At the PW91 level, Na3AuO [Pm-3m] shows an E_f of -0.89 eV/atom.

At the PBEsol level, Al2GaN3 [P3m1] (P3m1 order with 17% unlike pairs) shows an E_f of -1.17 eV/atom.

At the LDA level, AuCu3Sn4 [C2] shows an E_f of -0.10 eV/atom.

Experimentally, TlO4Cl (orthorhombic, Pnma) has a formation enthalpy of -138 kJ/mol (298 K). At the PBEsol level, TlO4Cl [F-43m] (remark: doubtful: it includes the strain energy of another functional's geometry) shows an E_f of -0.32 eV/atom.

According to PBE, PdPtSbCd [P3m1] has an E_f of -0.33 eV/atom.

Measurements on Ca2SiO4 (Pnma) find a formation enthalpy of -554 kcal/mol (γ, 298 K). According to SevenNet-0 (machine-learned potential), calcio-olivine (Ca2SiO4) has an E_f of -3.12 eV/atom.

At the SevenNet-l3i5 (machine-learned potential) level, SrFBr [P63/mmc] shows an E_f of -3.09 eV/atom.

According to r2SCAN, Hf2SnPb3O9 [P4/mmm] (remark: doubtful: it includes the strain energy of another functional's geometry) has an E_f of -2.34 eV/atom.

At the SCAN level, MnPTe3 [C2/m] (remark: doubtful: it includes the strain energy of another functional's geometry) shows an E_f of -0.11 eV/atom.

According to LDA, NbSeTe [P-6m2] (remark: doubtful: it includes the strain energy of another functional's geometry) has an E_f of -0.64 eV/atom.

According to PBE, NiTaP [Pnma] has an E_f of -0.76 eV/atom.

According to rev-vdW-DF2, ordered In0.5Ga0.5S [P-6m2] has an E_f of -0.65 eV/atom.

At the SevenNet-l3i5 (machine-learned potential) level, LuYO3 [R-3c] shows an E_f of -3.46 eV/atom.

At the PBE level, Ta2PtNiSi4 [Pm] (remark: doubtful: it includes the strain energy of another functional's geometry) shows an E_f of -0.40 eV/atom.

At the r2SCAN level, SnSi3 [Fmm2] (remark: doubtful: it includes the strain energy of another functional's geometry) shows an E_f of 0.21 eV/atom.

According to PET-MAD-S 1.6 (machine-learned potential), ordered AlAs0.5Sb0.5 [R3m] has an E_f of -0.40 eV/atom.

According to PBEsol, Sn2NbTe6 [C2/m] has an E_f of -0.20 eV/atom.

At the WC level, NiCo2Ir [P4/mmm] (remark: not the ground state; doubtful: it includes the strain energy of another functional's geometry) shows an E_f of 0.08 eV/atom.

At the PBE+U level, Ag2NiF5 [C2/c] shows an E_f of -1.71 eV/atom.

According to LDA, AgCoSi2 [Pmc21] (remark: doubtful: it includes the strain energy of another functional's geometry) has an E_f of -0.15 eV/atom.

When MnTe (NiAs type, P63/mmc) is measured, the formation enthalpy is -111.3 kJ/mol. According to PBEsol, MnTe [Cmcm] has an E_f of -0.04 eV/atom.

At the PBEsol level, TiGeSi2O8 [Immm] shows an E_f of -2.57 eV/atom.

At the LAK level, In3AlAs4 [Cc] (remark: doubtful: it includes the strain energy of another functional's geometry) shows an E_f of -0.46 eV/atom.

According to MS2, NiCoIrSi6 [Imm2] (remark: doubtful: it includes the strain energy of another functional's geometry) has an E_f of -0.29 eV/atom.